## AlCuSe$_{3}$Zn (space group Cm)
HSE06 results
mean Zn-site bond distance (CN = 4): 2.467 angstrom

## HgSSe$_{3}$Zn$_{3}$ (space group Pm)
HSE06 results
mean Zn-site bond distance (CN = 4): 2.457 angstrom

## ZnCd3S4 (space group Pm)
HSE06 results
mean Zn-site bond distance (CN = 4): 2.389 angstrom

## As$_{3}$Pb$_{2}$Sb$_{3}$SnZn$_{3}$ (space group Cm)
r2SCAN results
mean Zn-site bond distance (CN = 4): 2.588 angstrom